DFT results

## Zn15Au2Ba2 [R-3m]
r2SCAN results
interband part of Im ε(ω) at a photon energy of 0.5 eV: 116
interband part of Im ε(ω) at a photon energy of 0.75 eV: 73
interband part of Im ε(ω) at a photon energy of 1 eV: 56
interband part of Im ε(ω) at a photon energy of 1.25 eV: 45
interband part of Im ε(ω) at a photon energy of 1.5 eV: 36
interband part of Im ε(ω) at a photon energy of 2 eV: 26

## Rh2TiSc [P4/mmm]
r2SCAN results
interband part of Im ε(ω) at a photon energy of 0.5 eV: 50
interband part of Im ε(ω) at a photon energy of 0.75 eV: 31
interband part of Im ε(ω) at a photon energy of 1 eV: 22
interband part of Im ε(ω) at a photon energy of 1.25 eV: 19
interband part of Im ε(ω) at a photon energy of 1.5 eV: 20
interband part of Im ε(ω) at a photon energy of 2 eV: 14

## ZnCu3Ca2P4 [P-4m2]
r2SCAN results
interband part of Im ε(ω) at a photon energy of 3 eV: 14
interband part of Im ε(ω) at a photon energy of 5 eV: 9.4

## Ga2Ni7Ge2 [P-6m2]
r2SCAN results
interband part of Im ε(ω) at a photon energy of 0.5 eV: 62
interband part of Im ε(ω) at a photon energy of 0.75 eV: 51
interband part of Im ε(ω) at a photon energy of 1 eV: 33
interband part of Im ε(ω) at a photon energy of 1.25 eV: 29
interband part of Im ε(ω) at a photon energy of 1.5 eV: 21
interband part of Im ε(ω) at a photon energy of 2 eV: 12

## Ti2MnFe3 [P63/mmc]
r2SCAN results
interband part of Im ε(ω) at a photon energy of 0.5 eV: 61
interband part of Im ε(ω) at a photon energy of 0.75 eV: 62
interband part of Im ε(ω) at a photon energy of 1 eV: 40
interband part of Im ε(ω) at a photon energy of 1.25 eV: 38
interband part of Im ε(ω) at a photon energy of 1.5 eV: 36
interband part of Im ε(ω) at a photon energy of 2 eV: 32

## IrNbCa [P4/nmm]
r2SCAN results
interband part of Im ε(ω) at a photon energy of 0.5 eV: 41
interband part of Im ε(ω) at a photon energy of 0.75 eV: 18
interband part of Im ε(ω) at a photon energy of 1 eV: 10
interband part of Im ε(ω) at a photon energy of 1.25 eV: 7.2
interband part of Im ε(ω) at a photon energy of 1.5 eV: 7.7
interband part of Im ε(ω) at a photon energy of 2 eV: 13

## Pt7ZrCa2P3 [I-4m2]
r2SCAN results
interband part of Im ε(ω) at a photon energy of 3 eV: 14
interband part of Im ε(ω) at a photon energy of 5 eV: 8.8

## PdRhSi [F-43m]
r2SCAN results
interband part of Im ε(ω) at a photon energy of 3 eV: 9.8
interband part of Im ε(ω) at a photon energy of 5 eV: 7.3